Computed values

- lanthanum ferrite (LaFeO3) (space group #167), spins 90° spiral: WC magnetic moment 0.00 μB per atom [measured: LaFeO3 (orthorhombic perovskite, Pnma): saturation moment per atom = 0.0088 μB (single crystal, in a saturating field, weak ferromagnetic moment of canted antiferromagnet)]
- Rb3SbBr6 (space group #225): PET-OMat-S (machine-learned potential) ΔH_f -1.41 eV atom⁻¹